Calculated properties

formula & space group & case & method & work function [eV] \\
\hline
La1 Mg2 Pd1(0 1 0) & Cmcm, orthorhombic & - & r²SCAN+rVV10 & 2.8 \\
B4 Sm1 V1(0 1 0) & Pbam, orthorhombic & - & r²SCAN & 3.8 \\
Na3Bi4Te8 & P-3m1 & (0001) surface & r²SCAN & 5.8 \\
Ge1 La1 Rh1(0 0 1) & Pmmn, orthorhombic & - & r²SCAN+rVV10 & 2.4 \\
O5 Pa1 Sb1 Th2(0 0 1) & P4/nmm, tetragonal & - & r²SCAN+rVV10 & 5.3 \\
CsPt2P2 & I4/mmm & (103) surface & PBE & 3.8 \\
rock-salt YBi & Fm-3m & (100) surface & r²SCAN+rVV10 & 4.0 \\
Ba1 Pb2 Rh2(1 0 3) & I4/mmm, tetragonal & - & PBE & 3.6 \\